First-principles data

(212)-oriented twin boundary within monoclinic HfO₂
functional: hybrid DFT (HSE06)
remark: not checked against measurements
W_sep (work of separation): 1.48 J/m^2